trigonal Nb3SCl7 in P3m1 | r²SCAN with spin–orbit coupling | spin splitting of the valence band: 0.00 meV | conduction-band spin splitting: 0.00 meV